Calculated properties

double perovskite Sr2AlTaO6 (Fm-3m) by r2SCAN meta-GGA → energy relative to the P4/mmm (form 1) phase -50.29 meV per atom